DFT results

crystal & system & functional & remark & IP [eV] \\
\hline
tin(IV) sulfide & 2D slab, two stacked monolayers, same orientation, sulfur above deeper-lying sulfur & HSE06 & - & 7.3 \\
WSe2 & sheet, two layers, turned 180°, Se over W & rev-vdW-DF2 & - & 5.2 \\
molybdenum ditelluride & 2D slab, double layer, 180° relative rotation, Te facing a hollow of the other layer & PBE+D3(BJ) & - & 4.8 \\
lead(II) selenide & 2D slab & rev-vdW-DF2 & doubtful & 6.5 \\